Calculated properties

Within PBE+D3(BJ), a neutral O vacancy (next to 1 Ge and 2 Mg) in MgGeO3 [C2/m] (30-atom cell, from the pure elements) (remark: doubtful: it includes the strain energy of another functional's geometry) is found to have a defect formation energy of 3.77 eV.